Zr3O in R32, -3% uniaxial strain along [11-20], other dimensions held / DFT (LDA) / calculated band-gap energy: 0.00 eV
TiPt2Pd in P4mm, on the lattice of TiCo2Pd / DFT-PBEsol / calculated band-gap energy: 0.00 eV